DFT results

layered hexagonal (held flat) AlN with Hf on 2.08% of the cation sites and C on 2.08% of the anion sites, stress-free, one quasi-random Al47HfCN47 cell
functional: r²SCAN+rVV10
Bader charge of Al (average): 2.53 e
Bader charge of Hf (average): 2.31 e
Bader charge of N (average): -2.51 e
Bader charge of C (average): -2.94 e

planar-constrained hexagonal h-AlN with 16.7% of the cations replaced by Zn and 16.7% by Zr, epitaxially strained to the (0001) plane of the wurtzite phase at +3% biaxial strain, single Al₃₂Zn₈Zr₈N₄₈ SQS
functional: r²SCAN+rVV10
Bader charge of Al (average): 2.52 e
Bader charge of Zn (average): 1.12 e
Bader charge of Zr (average): 2.30 e
Bader charge of N (average): -2.25 e

planar-constrained hexagonal h-AlN with 25% of the cations replaced by Sr and 25% by Ti, fully relaxed, single Al₂₄Sr₁₂Ti₁₂N₄₈ SQS
functional: r²SCAN+rVV10
Bader charge of Al (average): 2.48 e
Bader charge of Sr (average): 1.41 e
Bader charge of Ti (average): 2.01 e
Bader charge of N (average): -2.09 e

planar-constrained hexagonal h-AlN with 16.7% of the cations replaced by Be and 16.7% by Ge, fully relaxed, single Al₃₂Be₈Ge₈N₄₈ SQS
functional: r²SCAN+rVV10
Bader charge of Al (average): 2.52 e
Bader charge of Be (average): 1.75 e
Bader charge of Ge (average): 2.15 e
Bader charge of N (average): -2.33 e